Computed values

crystal  space group  system  method  result
orthorhombic PbSr3O4  Amm2  +3% biaxial strain in the (100) plane  r2SCAN meta-GGA  longest distance from Pb to its first shell of neighbours 3.087 Å; strain normal to the (100) plane -1.635 %
monoclinic HPbSeCl  C2/m  +1.5% biaxial strain in the (001) plane  r2SCAN+rVV10  longest distance from Pb to its first shell of neighbours 2.914 Å; strain normal to the (001) plane -2.557 %